First-principles data

monoclinic Cu1 F6 Zr1 in C2/m by r2SCAN => electron mass (along b) 24 m_e, electron mass (along a) 25 m_e